Calculated properties

At the RPBE on rescaled r²SCAN geometries level, F trapped at a vacancy of Ti in Ti₂AlC (P6₃/mmc, No. 194) (F coordinated by 3 Ti, one Al displaced from its lattice site onto the Ti sublattice) (remark: not checked against measurements; the lone vacancy reconstructs, with one Al atom moved from its own site to a site of Ti) shows a vacancy trapping energy of interstitial fluorine neglecting zero-point energy (positive when trapping is favorable) of 1.77 eV and an Eb(F–vacancy) for interstitial F (positive = bound, incl. r²SCAN ZPE) of 1.76 eV.

According to RPBE on rescaled r²SCAN geometries, F trapped at a vacancy of Nb in Nb4N3 (I4/mmm) (the lowest of the inequivalent Nb sites, F next to 5 Nb and 12 N) (remark: not checked against measurements; the lowest interstitial has a host atom off its site, which may take a high barrier to reach) has a vacancy trapping energy of interstitial fluorine neglecting zero-point energy (positive when trapping is favorable) of 1.81 eV and an Eb(F–vacancy) for interstitial F (positive = bound, incl. r²SCAN ZPE) of 1.81 eV.

At the r²SCAN+rVV10 on rescaled r²SCAN geometries level, F trapped at a vacancy of N in VN (P-6m2) (F next to 6 V and 8 N) (remark: not checked against measurements) shows a vacancy trapping energy of interstitial fluorine neglecting zero-point energy (positive when trapping is favorable) of 5.70 eV and an Eb(F–vacancy) for interstitial F (positive = bound, incl. r²SCAN ZPE) of 5.75 eV.

At the r²SCAN+rVV10 on rescaled r²SCAN geometries level, F trapped at a vacancy of Ni in NiSi₂ (Fm3̄m, No. 225) (F-Si coordination number 2, one Si leaves its site to form the antisite Si_Ni) (remark: not checked against measurements) shows a vacancy trapping energy of interstitial fluorine neglecting zero-point energy (positive when trapping is favorable) of 0.78 eV and an Eb(F–vacancy) for interstitial F (positive = bound, incl. r²SCAN ZPE) of 0.77 eV.